DFT results

LaBrI2 in Cmcm, +3% biaxial strain in the (010) plane by B3PW91 => theoretical minimum direct energy gap 4.009 eV
BaRh₂Ga in R-3m by HSE (remark: without LO-TO splitting) => top zone-centre optical mode 222 1/cm
LiAuO₂ in Cmcm by GGA-PBEsol => cell volume per atom 12 Å^3/atom
Zr₂Ti₃Ir in R-3m by MACE-MPA-0 (machine-learned potential) => cell volume per atom 18 Å^3/atom
PtTeS in P3m1 by rev-vdW-DF2 => theoretical energy band gap 0.0 eV
Cu₂Sc₂STe₃ in C2, ε_biax = +1% in the (100) plane by r²SCAN => cell volume per atom 24 Å^3/atom
TaPt₆Al in P4/mmm by MACE-MPA-0 (machine-learned potential) (remark: without LO-TO splitting) => top zone-centre optical mode 227 1/cm
Mg₂ZnCd₃Se₄Te₂ in Cm by r²SCAN => theoretical energy band gap 1.1 eV